First-principles data

Calculations on monoclinic C8H24Br2N4 (P21/c) with r2SCAN+rVV10 yield an electron DOS effective mass of 1.3 m_e, a CB effective density of states at 300 K of 3.8e+19 per cm³, a gap to the next-higher conduction band of 0.17 eV, a hole effective mass mp* of 5.3 m_e, a hole DOS mass mdh of 6.4 m_e and a hole effective density of states (Nv) at 300 K of 4.1e+20 per cm³.
Calculations on tetragonal Cd1 F6 Na1 Sc1 (P42nm) with DFT-r2SCAN yield an electron DOS effective mass of 0.68 m_e, a CB effective density of states at 300 K of 1.4e+19 per cm³, a gap to the next-higher conduction band of 0.70 eV, a hole effective mass mp* of 5.3 m_e, a hole DOS mass mdh of 16 m_e and a hole effective density of states (Nv) at 300 K of 1.6e+21 per cm³.
Calculations on monoclinic Cu3 Nb2 O12 Ti2 (C2/m) with DFT-r2SCAN yield an electron DOS effective mass of 2.8 m_e, a CB effective density of states at 300 K of 1.2e+20 per cm³, an energy of the next same-spin conduction band above the lowest conduction band of 0.12 eV, a hole effective mass mp* of 2.7 m_e, a hole DOS mass mdh of 3.5 m_e and a hole effective density of states (Nv) at 300 K of 1.6e+20 per cm³.
Calculations on monoclinic MgSiF6·6H2O (P21/c) with r2SCAN+rVV10 yield an electron DOS effective mass of 0.57 m_e, a CB effective density of states at 300 K of 1.1e+19 per cm³, a gap to the next-higher conduction band of 1.59 eV, a hole effective mass mp* of 18 m_e, a hole DOS mass mdh of 17 m_e and a hole effective density of states (Nv) at 300 K of 1.7e+21 per cm³.
Calculations on RbAcW2O8 (C2/m) with DFT-r2SCAN yield an electron DOS effective mass of 11 m_e, a CB effective density of states at 300 K of 9.4e+20 per cm³, a gap to the next-higher conduction band of 0.00 eV, a hole effective mass mp* of 5.7 m_e, a hole DOS mass mdh of 8.7 m_e and a hole effective density of states (Nv) at 300 K of 6.4e+20 per cm³.
Calculations on triclinic C24H32CdN4O14S2 (P-1) with r2SCAN+rVV10 yield an electron DOS effective mass of 11 m_e, a CB effective density of states at 300 K of 9.4e+20 per cm³, a gap to the next-higher conduction band of 0.07 eV, a hole DOS mass mdh of 19 m_e, a hole effective density of states (Nv) at 300 K of 2e+21 per cm³ and an energy separation ΔE to the next valence band of 0.56 eV.
With DFT-r2SCAN, we obtain for rhombohedral magnesium orthotellurate (R-3) an electron DOS effective mass of 0.45 m_e, a CB effective density of states at 300 K of 7.5e+18 per cm³, a gap to the next-higher conduction band of 1.52 eV, a hole effective mass mp* of 6.5 m_e, a hole DOS mass mdh of 13 m_e and a hole effective density of states (Nv) at 300 K of 1.1e+21 per cm³.
With r2SCAN+rVV10, we obtain for orthorhombic ordered CsSb0.5As0.5 (Imm2) an electron DOS effective mass of 0.54 m_e, a CB effective density of states at 300 K of 1e+19 per cm³, a gap to the next-higher conduction band of 1.73 eV, a hole effective mass mp* of 2.1 m_e, a hole DOS mass mdh of 3.6 m_e and a hole effective density of states (Nv) at 300 K of 1.7e+20 per cm³.